Simulation summary

According to r2SCAN with HSE06 band edges, interstitial H in AuAsOS in P21 (in the growth that favours it most) has a formation energy with Fermi level at valence band top (charge +1) of -0.11 eV and a formation energy with Fermi level at valence band top (charge -1) of 3.02 eV.

According to r2SCAN with HSE06 band edges, the Zn_{i} defect in Zn2SiO4 phase III (in the growth limit that most favours this defect) (remark: further charges may be stable) has a formation energy with Fermi level at valence band top (charge +2) of -5.32 eV.